At the PBEsol on HSE06 geometries level, substitutional palladium on the germanium site in tetragonal GeO2 (charge state -1, total spin 1/2, point group close to C2h) shows a sum of Ge atomic spin populations of 0.04 electrons, a sum of O atomic spin populations of 0.37 electrons and a sum of Pd atomic spin populations of 0.60 electrons.